Computed values

With rev-vdW-DF2, we obtain for Sn2PtSe6 (C2/m) (remark: doubtful: the gap is so narrow that the bands may be crossed or inverted) a calculated energy band gap of 0.03 eV.